Computed values

When LuAM (LuAM) is calculated with DFT-r2SCAN, the energy gain on self-trapping of an excess electron is 0.26 eV, the self-trapped electron level depth is 1.94 eV and the Lu-site electron polaron level below the conduction band edge is 1.94 eV.
When monoclinic bismuth orthoborate in P2_1/c is calculated with DFT-r2SCAN, the energy gain on self-trapping of an excess electron is 0.74 eV, the self-trapped electron level depth is 2.31 eV and the Bi-site electron polaron level below the conduction band edge is 2.31 eV.
When cubic TlNaRbCsF6 in F-43m is calculated with DFT-r2SCAN, the energy gain on self-trapping of an excess electron is 1.27 eV, the self-trapped electron level depth is 3.11 eV and the energy gain from electron self-localization on a metal or metalloid atom is 1.27 eV.
When Li3MgNbO5 in P-1 is calculated with DFT-r2SCAN, the energy gain on self-trapping of an excess electron is 0.74 eV, the self-trapped electron level depth is 1.83 eV and the Nb-site electron polaron level below the conduction band edge is 1.83 eV.
We ran DFT-r2SCAN on orthorhombic lutetium molybdate in Pbcn and found that its energy gain on self-trapping of an excess electron is 0.71 eV, its self-trapped electron level depth is 1.82 eV and its energy gain from electron self-localization on a metal or metalloid atom is 0.71 eV.
We ran DFT-r2SCAN on orthorhombic cadmium stannate in Pbca (remark: no self-trapped carrier was found) and found that its energy gain on self-trapping of an excess electron is 0.00 eV.
We ran DFT-r2SCAN on triclinic CuNa15Si16O16N16 in P1 and found that its energy gain on self-trapping of an excess electron is 0.74 eV and its self-trapped electron level depth is 2.27 eV.
We ran DFT-r2SCAN on trigonal WSc2O6 in P321 and found that its energy gain on self-trapping of an excess electron is 0.41 eV and its self-trapped electron level depth is 1.30 eV.